Crystal & Space group & Theory & Remark & Energy of mixing from CsPbCl2Br and CsPbI2Br in the P4/mmm structure [meV/atom] \\
\hline
Cs2Pb2ICl3Br2 & Fmmm & PBE+D3 & doubtful: the cell and its end members may not have kept one structure & 8.041 \\